Calculated properties

Q: What does GGA-PBEsol give for HfSi2GeO8 (P-1, #2) (remark: without LO-TO splitting)?
A: The ω_max(Γ) is 854 cm^-1.

Q: What does GGA-PBE give for Cr3SnAs7 (P-1)?
A: The net magnetic moment μ is 0.0 μ_B/atom.